Computed values

According to r²SCAN, Sn2WSiO8 (R3m) (at 0.5 GPa) has a hole effective mass (harmonic mean over directions) of 3.205 mₑ.
According to GGA-PBE, GaIn2BN4 (Cm) (at 2 GPa) has a hole effective mass (harmonic mean over directions) of 0.197 mₑ.
According to r²SCAN, KHF2 (I4/mcm) (-0.75% uniaxial strain along [100]) (remark: doubtful) has a hole effective mass (harmonic mean over directions) of 4.724 mₑ.
According to GGA-PBEsol, HfZrSnO6 (P3m1, #156) has a hole effective mass (harmonic mean over directions) of 0.971 mₑ.
According to GGA-PBEsol, ordered W0.5Mo0.5O3 (I4/mmm, #139) (at 7.5 GPa) (remark: doubtful: the gap is so narrow that the bands may be inverted) has a hole effective mass (harmonic mean over directions) of 1.772 mₑ.
According to rSCAN, Pb3F5Cl (Cmc21) (at 4.5 GPa) has a hole effective mass (harmonic mean over directions) of 3.985 mₑ.
At the GGA-PBE level, AlSc3O6 (R3, #146) (-3% uniaxial strain along [0001]) shows a hole effective mass (harmonic mean over directions) of 1.174 mₑ, a strain energy of 6.847 meV atom⁻¹ and a uniaxial stress (tension positive) of -6.383 GPa.
At the r²SCAN+D4 level, Bi5SbSe4Te5 (Cm, #8) shows a hole effective mass (harmonic mean over directions) of 0.141 mₑ.
At the GGA-PBEsol level, HfSi3C4 (P3m1, #156) shows a hole effective mass (harmonic mean over directions) of 0.377 mₑ.
According to LDA, GeBi4Te7 (P-3m1, #164) has a hole effective mass (harmonic mean over directions) of 0.079 mₑ.
At the GGA-PBE level, 8H-zinc sulphide shows a hole effective mass (harmonic mean over directions) of 0.396 mₑ. In experiments on ZnS (phase not stated), the hole mass is 0.59 m_e.
According to GGA-PBEsol, Cd3ZnS2Se2 (R3m, #160) has a hole effective mass (harmonic mean over directions) of 0.213 mₑ.
According to GGA-PBEsol, SnSiC2 (P-4m2) (on the lattice of GeSiC2) has a hole effective mass (harmonic mean over directions) of 0.420 mₑ.
At the PBE+D3(BJ) level, a nanosheet of BiSbTe3 (+3% biaxial strain in its plane) (remark: doubtful) shows a hole effective mass (harmonic mean over directions) of 0.346 mₑ.
At the LDA level, ScInN2 (P-3m1) shows a hole effective mass (harmonic mean over directions) of 0.409 mₑ.
According to r²SCAN, SnSiO4 (Cc) (+2.4% uniaxial strain along [010]) (remark: doubtful) has a hole effective mass (harmonic mean over directions) of 3.791 mₑ.
According to GGA-PBEsol, Na4Au2SbAs (Amm2, #38) has a hole effective mass (harmonic mean over directions) of 0.272 mₑ.
According to MS2, Li2TaNbO6 (R-3) has a hole effective mass (harmonic mean over directions) of 1.820 mₑ.
According to GLLB-SC, Tl3AsS3 (R3m, #160) (+4.5% shear strain between [0001] and [11-20]) has a hole effective mass (harmonic mean over directions) of 0.465 mₑ.
At the r²SCAN level, Ba2ZrTiO6 (P4/mmm, #123) (+2% uniaxial strain along [001]) (remark: doubtful) shows a hole effective mass (harmonic mean over directions) of 1.440 mₑ.
At the RPBE level, Pb2HfTiO6 (Amm2, #38) (remark: doubtful) shows a hole effective mass (harmonic mean over directions) of 0.586 mₑ.
According to GGA-PBE, LaAlSc2O6 (P3m1, #156) has a hole effective mass (harmonic mean over directions) of 1.401 mₑ.
At the GGA-PBE level, LaLuTa2S8 (Cm, #8) (on the lattice of LaScTa2S8) shows a hole effective mass (harmonic mean over directions) of 2.018 mₑ.
At the r²SCAN level, YSi2TaO8 (I-4m2, #119) shows a hole effective mass (harmonic mean over directions) of 2.485 mₑ.